Calculated properties

an O vacancy holding one H in amorphous In-W oxide (In:W = 14:1), mean over sites
functional: HISS
remark: a learned potential made the glass; not checked against measurements; only 4 of 12 sites gave a value
reaction energy per H of filling the vacancy from H2 gas (negative if favourable) (charge 0 when empty and +1 when filled, Fermi level at the conduction band minimum): -0.56 eV

one H sitting in an O vacancy of amorphous In-Y oxide having In:Y = 5:1, averaged across sites
functional: DD-PBE0
remark: a learned potential made the glass; not checked against measurements
reaction energy per H of filling the vacancy from H2 gas (negative if favourable) (charge 0 when empty and +1 when filled, Fermi level at the conduction band minimum): -0.09 eV
reaction energy per H of filling the vacancy from H2 gas (negative if favourable) (charge +2 when empty and +1 when filled, Fermi level at the conduction band minimum): -0.42 eV